r²SCAN-L predicts that rock salt VC has a density of states N(E) averaged over approximately EF ± 0.4 eV of 0.587 states/eV per atom.
vdW-DF-cx gives Ir4Ru [I4/m] a density of states N(E) averaged over approximately EF ± 0.4 eV of 0.924 states/eV per atom.
vdW-DF-C09 predicts that TaTi2Mo9 [Immm] has a density of states N(E) averaged over approximately EF ± 0.4 eV of 0.630 states/eV per atom.
BEEF-vdW gives Ca3LaFe4C4 [I4mm] a density of states N(E) averaged over approximately EF ± 0.4 eV of 0.809 states/eV per atom and an E_mix (ref. CaFeC and LaFeC, both P4/nmm) of 8.678 meV per atom.
optB86b-vdW gives SrIrZn2 [Cm] a density of states N(E) averaged over approximately EF ± 0.4 eV of 0.489 states/eV per atom.
LDA predicts that RuCo2NiSi8 [P4/mmm] (biaxially strained by +2% in the (001) plane) has a density of states N(E) averaged over approximately EF ± 0.4 eV of 0.387 states/eV per atom.
PBEsol gives Ca2Ru2GaSi [P4mm] a density of states N(E) averaged over approximately EF ± 0.4 eV of 0.617 states/eV per atom and a largest normal-mode wavenumber at the simulation cell's Brillouin-zone center of 377.0 cm^-1.
r2SCAN predicts that V5Ni [P-1] has a density of states N(E) averaged over approximately EF ± 0.4 eV of 1.041 states/eV per atom and a largest normal-mode wavenumber at the simulation cell's Brillouin-zone center of 317.6 cm^-1.
WC predicts that MgTi2O4 [Fd-3m] (biaxially strained by +3% in the (110) plane) has a density of states N(E) averaged over approximately EF ± 0.4 eV of 0.621 states/eV per atom.
PBEsol gives SnGe5SiC [Pm] a density of states N(E) averaged over approximately EF ± 0.4 eV of 0.114 states/eV per atom.
PBEsol predicts that Ti3MoCuNi [I4/mmm] has a density of states N(E) averaged over approximately EF ± 0.4 eV of 1.088 states/eV per atom and a largest normal-mode wavenumber at the simulation cell's Brillouin-zone center of 292.2 cm^-1.
r²SCAN+D3(BJ) predicts that Zn2InHgAl2 [P4mm] (remark: doubtful) has a density of states N(E) averaged over approximately EF ± 0.4 eV of 0.294 states/eV per atom.
HSE06 predicts that WCr2O8 [P-3m1] (at the lattice parameters of WMo2O8) has a density of states N(E) averaged over approximately EF ± 0.4 eV of 0.254 states/eV per atom.
WC gives Mg2HfZr3In6 [I4mm] a density of states N(E) averaged over approximately EF ± 0.4 eV of 0.578 states/eV per atom.
HSE06 gives CaMg3Rh4N4 [I-42m] a density of states N(E) averaged over approximately EF ± 0.4 eV of 0.295 states/eV per atom and an E_mix (ref. CaRhN and MgRhN, both P42/mmc) of 7.301 meV per atom.
HISS gives GaB2N2P [P3m1] (at the lattice parameters of AlB2N2P) (remark: doubtful) a density of states N(E) averaged over approximately EF ± 0.4 eV of 0.077 states/eV per atom.
PBEsol gives Ta2VIr3Rh3Zn3 [Imm2] a density of states N(E) averaged over approximately EF ± 0.4 eV of 0.435 states/eV per atom, a G_VRH of 100.6 GPa, a Young's modulus (Voigt–Reuss–Hill average) of 267.0 GPa, a largest normal-mode wavenumber at the simulation cell's Brillouin-zone center of 230.1 cm^-1, an E_mix (ref. TaIrRhZn and VIrRhZn, both I-4m2) of 1.721 meV per atom and an isotropic Poisson ratio (VRH) of 0.327.
r2SCAN gives TiAl3 [Fmmm] a density of states N(E) averaged over approximately EF ± 0.4 eV of 0.429 states/eV per atom.
HISS+SOC gives ZrTiNi6 [Cmmm] a density of states N(E) averaged over approximately EF ± 0.4 eV of 0.360 states/eV per atom.
HISS gives Ag4CuAu3As4 [I-42m] a density of states N(E) averaged over approximately EF ± 0.4 eV of 0.277 states/eV per atom.
r²SCAN+D3(BJ) predicts that Hf2TaVS4Se4 [C2/m] has a density of states N(E) averaged over approximately EF ± 0.4 eV of 0.237 states/eV per atom, a spin polarization near EF of 71.75 % and a highest spin moment of any atom of 1.796 μ_B.
r2SCAN predicts that Au3SF2 [Immm] has a density of states N(E) averaged over approximately EF ± 0.4 eV of 0.205 states/eV per atom and a largest normal-mode wavenumber at the simulation cell's Brillouin-zone center of 352.9 cm^-1.
BEEF-vdW gives Al3BP3Sb [Pmm2] a density of states N(E) averaged over approximately EF ± 0.4 eV of 0.088 states/eV per atom.
LDA gives HfSnSe4 [P-1] a density of states N(E) averaged over approximately EF ± 0.4 eV of 0.313 states/eV per atom.
N12 gives Cd2Rh2Ge [C2/m] a density of states N(E) averaged over approximately EF ± 0.4 eV of 0.432 states/eV per atom.
SCAN gives Hf3ZrV2N6 [P-6m2] (on the lattice of Hf3ZrNb2N6) a density of states N(E) averaged over approximately EF ± 0.4 eV of 0.511 states/eV per atom.
rev-vdW-DF2 predicts that Sc3Co6Cd2In [C2/m] has a density of states N(E) averaged over approximately EF ± 0.4 eV of 1.055 states/eV per atom, a spin polarization near EF of -14.05 % and a highest spin moment of any atom of 0.172 μ_B.
r²SCAN+SOC predicts that Hf6Al3CN2 [C2/m] has a density of states N(E) averaged over approximately EF ± 0.4 eV of 0.288 states/eV per atom.
GFN1-xTB (tight binding) predicts that SnPtMo2S8 [P-6m2] (remark: doubtful: it relaxed to a cell whose proportions differ from the given one's by over 8%) has a density of states N(E) averaged over approximately EF ± 0.4 eV of 0.363 states/eV per atom.
LDA gives SnGeTe3 [P-31m] a density of states N(E) averaged over approximately EF ± 0.4 eV of 0.326 states/eV per atom, a G_VRH of 12.74 GPa, a Young's modulus (Voigt–Reuss–Hill average) of 33.98 GPa, an elastic stiffness c11 of 65.31 GPa, an elastic stiffness c12 of 27.80 GPa and an elastic stiffness c13 of 22.06 GPa.
r2SCAN gives TiNb3Al4 [Pm] a density of states N(E) averaged over approximately EF ± 0.4 eV of 0.580 states/eV per atom, a largest normal-mode wavenumber at the simulation cell's Brillouin-zone center of 358.7 cm^-1 and an E_mix (ref. TiAl and NbAl, both Pnma) of -2.401 meV per atom.
PBEsol predicts that In3N2P [P3m1] (+3% uniaxial strain parallel to [11-20]) has a density of states N(E) averaged over approximately EF ± 0.4 eV of 0.076 states/eV per atom, a ΔE vs. the undeformed cell of 5.452 meV per atom and a uniaxial tensile stress (negative in compression) of 3.116 GPa.